First-principles data

Calculations on the band of the rock of CH3 bonded to N (mixed with the antisymmetric deformation of CH3 bonded to N; the highest in wavenumber of 3 such; one mode per cell) at the reacting site before the step O-H* + (O)2Hf(C5H5)(NMe2)* → (O)3Hf(C5H5)* + HNMe2 (earlier: HfCp(NMe2)3 binds at O-H and loses NMe2 as HNMe2, then the grafted group loses NMe2 as HNMe2 to another O-H) on amorphous SiO2 with 4.1 OH per nm² (1.5 nm² cell) with DFT-PBEsol (remark: not checked against measurements; one small patch, and a learned potential made the glass; rough, from few k-points) yield an infrared intensity per cell, sum of the two in-plane polarizations of 29 km/mol.
With DFT-PBEsol, we obtain for the band of the wag of NH2 bonded to Hf and Si (the 3rd highest in wavenumber of 3 such; one mode per cell) at the reacting site after the step N-HfCl3* + N2H4 → N-HfCl2(NHNH2)* + HCl (earlier: HfCl4 binds at N-H and loses Cl as HCl) on NH2/NH-terminated β-Si3N4(0001) (6.0 NH2 nm⁻², 6.0 NH nm⁻²) (A_cell = 1.5 nm²) (remark: not checked against measurements; the product may have lower forms; less sure, as it couples to atoms that were held) an IR band intensity per simulation cell (electric field along the surface normal) of 6.4 km/mol.
Calculations on the band of the scissor of NH2 bonded to Si (4 modes per cell) on Si(100)-(2×1) surface made up of H–Si–Si–NH2 dimers with all NH2 groups on one side of the row (A_cell = 1.2 nm²) with rev-vdW-DF2 (remark: not checked against measurements) yield an IR band intensity per simulation cell (electric field along the surface normal) of 33 km/mol.